SevenNet-0 (machine-learned potential) run on orthorhombic AsCs2P3Ru4 (space group Amm2, orthorhombic) finished: Hill-averaged shear modulus G_H = 17.94 GPa, Hill-averaged Young's modulus = 47.59 GPa, highest zone-center phonon frequency of the computed cell = 332.7 1/cm, excess enthalpy over a mechanical mixture of I4/mmm CsRu2As2 and I4/mmm CsRu2P2 = 4.656 meV/atom, Poisson's ratio (Voigt–Reuss–Hill average) = 0.327, polycrystalline longitudinal sound velocity = 3.443 km/s
DFT (PBEsol) run on monoclinic CoRhSb4 (space group Pc, monoclinic) finished: mean atomic volume = 21 Å³/atom
DFT (PBEsol) run on ZrNb2C3 (space group Immm), (010) surface, 6.8 Å film finished: work function Φ = 3.4 eV
r2SCAN+D3(BJ) run on monoclinic F4H4O2RbV (space group C2/c, monoclinic), neutral H vacancy (Vac_{H}) (site 1 of 2), 24-atom simulation cell finished: theoretical largest spacing between adjacent energy levels near the Fermi level = 2.783 eV, theoretical occupied-unoccupied gap = 0.397 eV
r2SCAN+SOC run on (110)-oriented orthorhombic Ge3Sn surface (space group Imm2, orthorhombic), 11.9 Å slab, dangling bonds saturated with H finished: valence band maximum below the vacuum level = 4.5 eV
DFT (r2SCAN) run on (001)-oriented orthorhombic RhTi2 surface (space group Cmcm, orthorhombic), 6.5 Å thick film finished: surface formation energy = 2.1 J/m2
HSE03 run on monoclinic AuLaS2 (space group C2/m, monoclinic) finished: theoretical bandgap = 2.3 eV
DFT (r2SCAN) run on (010)-oriented monoclinic LaO4Y surface (space group Cm, monoclinic), 4.0 Å thick film finished: valence band maximum below the vacuum level = 4.7 eV
HSE12s run on (110)-oriented tetragonal CoNi2Pd surface (space group P4/mmm, tetragonal), 3.6 Å thick film (remark: doubtful: the cells may be in different spin or electronic states, so their differences needn't come from the stated change) finished: density of states within about 0.2 eV of the Fermi energy = 0.222 states/eV per atom, electron spin polarization in an energy window around E_F = -5.11 %, maximum spin magnetic moment on a single atom = 2.480 μB
DFT-LDA run on (110)-oriented cubic NiSbTe surface (space group P2_13, cubic), 8.9 Å thick film finished: density of states within about 0.2 eV of the Fermi energy = 0.488 states/eV per atom
hybrid DFT (HSE06) run on cristobalite-like GeSe2 (space group I-42d) finished: theoretical largest spacing between adjacent energy levels near the Fermi level = 2.271 eV, theoretical occupied-unoccupied gap = 2.271 eV [lab value: GeSe2 (amorphous): optical gap 2.24 eV (298 K, approximate)]
DFT (PBEsol) run on hexagonal B4Ir3Pu2Rh3 (space group P6/mmm, hexagonal), Sc on the Pu site (ScPu) (next to 6 B, 2 Pu and 12 Rh), 1/4 substitution finished: lattice parameter a = 5.440 angstrom, length of lattice vector c = 12.11 angstrom, average distance from the dopant site to its 20 nearest neighbors = 3.097 angstrom, volume change per atom = -0.720 %
WC run on monoclinic CaHK3O8P2 (space group C2/m, monoclinic) finished: theoretical largest spacing between adjacent energy levels near the Fermi level = 5.194 eV, theoretical occupied-unoccupied gap = 5.194 eV
DFT (r2SCAN) run on trigonal BiCaCu (space group P31m, trigonal), neutral antisite Bi on the Ca sublattice (BiCa), relative to the pure elements, supercell of 27 atoms finished: defect formation enthalpy ΔH_f = 3.3 eV
DFT (PBEsol) run on rhombohedral Cu3Pd3Pt (space group R-3, rhombohedral) finished: density of states within about 0.4 eV of the Fermi energy = 0.940 states/eV per atom
hybrid DFT (HSE06) run on rhombohedral CoLi17O18 (space group R3m, rhombohedral), distant pair finished: minimum Co–Co separation = 4.017 angstrom